r2SCAN+rVV10 on rescaled rev-vdW-DF2 geometries gives Ga-doped Ir(111) (one substitutional Ga in the topmost layer) (remark: the same calculation in rev-vdW-DF2 missed its lab check on pure metals) a ΔE_sub (Ga from GaH3(g) − 3/2 H2(g), Ir to Ir(s)) of -2.89 eV and a segregation energy relative to the equivalent site 4.4 Å below the surface (negative if this site is favored) of -1.05 eV.

harmonic transition-state theory on RPBE//rev-vdW-DF2 predicts that Mo(OH)N* + H* → MoN* + H2O* on the Mo/N-terminated β-Mo2N(001) surface (remark: the program warned about an electronic state; the saddle is only one stage's, and another may be higher; DFT didn't follow the whole path) has a log10 of the forward reaction rate per site in s⁻¹ at unit coverages and 200 °C of -9.8, a log10 of the forward reaction rate per site in s⁻¹ at unit coverages and 300 °C of -5.6, a log10 of the forward reaction rate per site in s⁻¹ at unit coverages and 400 °C of -2.8 and a log10 of the reverse rate coefficient in s⁻¹ per surface site at 300 °C, for unit coverages of the reacting species of 9.1.

DFT-PBEsol predicts that rutile-phase TiO2 (I-4 film, (001) orientation, in-plane lattice interpolated 25% from unstrained toward WO2) (remark: not checked against measurements) has a strain-induced energy change ΔE from the zero-stress state of 15.6 meV per formula unit, a mean biaxial stress (negative if compressive) of 4.7 GPa and an applied in-plane strain ε∥ (biaxial, tensile > 0) of 1.62 %.

RPBE on rescaled r2SCAN geometries predicts that a free-standing 1.1 nm thick (100) film of CoSi (P213) (20 atomic layers, both faces Co/Si-terminated and cut 0.87 Å above the next Co/Si layer, with 5.2 F atoms/nm² adsorbed in an ordered layer on the top face) (remark: this method missed its lab check on elements' work functions) has a work function Φ averaged over both faces of 5.16 eV.

DFT (r2SCAN) gives Br on O's site in monoclinic HfO2 (P21/c) (on the O site with 3 Hf neighbours at a mean 2.08 Å, net spin 1 μB at charge +4 and 0 μB at charge +3) (remark: it has rearranged away from the named sites; one charge is never the lowest (negative U); one charge would lose its carrier to a band; from an extrapolated curve; such values missed their lab check) a reorganization energy in charge state +4, from the optimized geometry of charge state +3 of 0.79 eV and a Huang–Rhys S of the final charge state +4 after a vertical transition at the geometry of charge state +3 of 30.

PBEsol on r2SCAN geometries gives an extra Zn atom in amorphous Ta50Si20N30 (relaxed from the largest voids, mean over sites) (remark: the same calculation in r2SCAN missed its lab check; a learned potential made the glass; some hops don't start from their lowest state; some hops end in hardly any well; single hops understate the barrier to diffusion) a lowest hopping barrier (single jump) of 1.14 eV and a dissolution energy at the saddle point of the lowest-barrier hop, relative to bulk Zn of 1.95 eV.

harmonic transition-state theory on rev-vdW-DF2 predicts that the decomposition of chemisorbed or physisorbed AlH(CH3) to surface-bound Al(CH3) and H on Al/Ni-terminated NiAl(110) (remark: this method missed its lab check on barriers) has a 200 °C forward rate constant, log10(k/s⁻¹) of 12.6, a 300 °C forward rate constant, log10(k/s⁻¹) of 12.7, a 400 °C forward rate constant, log10(k/s⁻¹) of 12.8 and a log10 of the reverse rate coefficient in s⁻¹ per surface site at 300 °C, for unit coverages of the reacting species of 11.5.

rev-vdW-DF2 predicts that the O-transfer step from adsorbed CH2CHCHCH2O to the Ru(10-11) surface, CH2CHCHCH2O* → CH2CHCHCH2* + O* has a C-O bond length in the transition state (breaking bond) of 1.93 angstrom, a magnitude of the imaginary vibrational wavenumber at the saddle point, slab kept rigid of 479 cm⁻¹, a net Bader charge on the adsorbate in the activated complex of -0.99 e and a ΔZPE‡ (forward) of -0.07 eV.

HSE06 on r2SCAN geometries gives an O atom (neighbours Ga at 1.80 Å (which has 4 O), Ga at 1.83 Å (4 O), Ga at 2.34 Å (5 O); 2.99 Å from the defect) at an O vacancy (charge +2; the missing O was bonded to 1 Ga and 2 Zn; nearest metals Zn at 2.4 Å, Zn at 2.6 Å, Ga at 2.8 Å, Ga at 3.4 Å and Ga at 3.4 Å) in a-In–Ga–Zn–O with cation ratio In:Ga:Zn = 1:3:2 (remark: such values missed their lab check; a learned potential made the glass; the sign means little, as η is near 1) a NQCC C_Q for ¹⁷O of -5.73 MHz and an asymmetry parameter η of the electric field gradient tensor of 0.93.

transition-state theory on HSE06-D3(BJ)//r2SCAN+rVV10 predicts that the reaction Ru(PhEt)(Et-chd·H)* + H2 → RuH(PhEt)(Et-chd·H)* + H* (with that H on an atom that held the fragment) on Cu2O(100) with 5.6 bridging OH per nm² (a model of copper's native oxide), carrying the product of O-H* + Ru(PhEt)(Et-chd) → O-Ru(PhEt)(Et-chd·H)* (1.43 nm² cell, gas at 10 Pa) (remark: not checked against measurements; a lower path may exist; with estimated vibrations) has a log k (base 10, k in s⁻¹) for the surface reaction from the adsorbed state at 250 °C of -1.0.

transition-state theory on r2SCAN+rVV10 gives the reaction Ru(tmm)(CO)3 → Ru(tmm)(CO)2* + CO* (Ru(tmm)(CO)3 = tricarbonyl(trimethylenemethane)ruthenium) at a full inhibitor layer of pyridine (bound by pyridine → C5H4N* + ½ H2; 4.5 per nm²) on bare TiN(100) (1.78 nm² cell, gas at 10 Pa) (remark: not checked against measurements; an unconfirmed saddle; its electronic state is in doubt; the top may be a constrained point on the way into the layer; with estimated vibrations) an Arrhenius Ea of the reaction from the adsorbed state at 250 °C of 1.76 eV, a log10(A / s⁻¹) for the reaction from the adsorbed state at 250 °C of 11.3, a log k (base 10, k in s⁻¹) for the surface reaction from the adsorbed state at 250 °C of -5.6, a log10(k_−1/s⁻¹) for the reverse step at 250 °C of 7.5 and a log10 of the site-normalised forward rate (s⁻¹) at 250 °C, reverse step neglected of -16.1.

hybrid DFT (HSE06) predicts that near-interfacial H_i defect in an a-HfO2/a-Al2O3 stack (0.8 Å inside a-Al2O3 from interface 2, coordinated by 1 O (q = +1) or 2 Hf (q = -1)) (remark: one site in one model; a metastable level; the H stays a proton, with its electrons on the stack's own atoms; a charge may be bound only by the small cell; its depth differs with its charge; this method missed its lab check) has an Et − Ev (+1/0), a-HfO2 of 4.89 eV, a trap level (+1/0) below EC of a-HfO2 of 0.66 eV, an Et − Ev (+1/0), a-Al2O3 of 4.68 eV and a trap level (+1/0) below EC of a-Al2O3 of 0.76 eV.

scalar-relativistic r2SCAN predicts that a pair of neutral Pd and Au atoms in vacuum (lowest-energy state found, with respect to the isolated atoms) (remark: not checked against measurements) has an interaction potential at an internuclear distance of 0.4 Å of 8109.7 eV, an interaction potential at an internuclear distance of 0.45 Å of 5635.2 eV, an interaction potential at an internuclear distance of 0.5 Å of 4031.7 eV, an interaction potential at an internuclear distance of 0.6 Å of 2215.4 eV, an interaction potential at an internuclear distance of 0.7 Å of 1273.9 eV and an interaction potential at an internuclear distance of 0.8 Å of 745.0 eV.

DFT (r2SCAN) gives an O atom (neighbours Zn at 1.82 Å (which has 3 O), Zn at 1.87 Å (3 O), Zn at 1.88 Å (4 O); 3.6 Å from the defect) at an O vacancy (charge +1; the missing O was bonded to 1 Ga and 3 Zn; nearest metals Zn at 1.7 Å, Zn at 1.9 Å, Zn at 2.2 Å, Zn at 2.9 Å and Ga at 2.9 Å) in a-In–Ga–Zn–O with cation ratio In:Ga:Zn = 1:3:6 (remark: a learned potential made the glass; this form is never the stable one in HSE06) a s contribution to the local spin moment in the PAW sphere of 0.002 electrons and a p-orbital spin population in the atom's PAW sphere of 0.034 electrons.

PBEsol ΔSCF on r2SCAN geometries predicts that Sn_In in indium(III) phosphide (charge +1, atom: In with 4 P at 2.55 to 2.60 Å, 4.2 Å from the defect) (remark: such values missed their lab check, which had only other elements; one k-point can split like atoms by about 0.3 eV) has an In 3d core-level shift (CLS) referenced to the ideal bulk crystal of 0.27 eV.

r2SCAN+rVV10 on rescaled rev-vdW-DF2 geometries predicts that Zn in place of one Ru atom 0.2 Å below the Ru/Si-terminated CsCl-type RuSi(110) surface (remark: the same calculation in rev-vdW-DF2 missed its lab check on pure metals) has a substitutional formation energy E_form (Zn supplied by solid zinc, Ru removed to solid ruthenium) of 1.31 eV and a segregation energy relative to the equivalent site 4.2 Å below the surface (negative if this site is favored) of -1.79 eV.